Computed values

When a-As₂₆Se₇₄ is calculated with r2SCAN+rVV10 (remark: a learned potential made the glass; this method failed its lab check; its conductivities tend to be low), the kAF (T = 100 K) is 0.131 W/(m K), the kAF (T = 150 K) is 0.139 W/(m K), the kAF (T = 200 K) is 0.142 W/(m K), the kAF (T = 250 K) is 0.144 W/(m K), the kAF (T = 400 K) is 0.146 W/(m K) and the kAF (T = 500 K) is 0.146 W/(m K).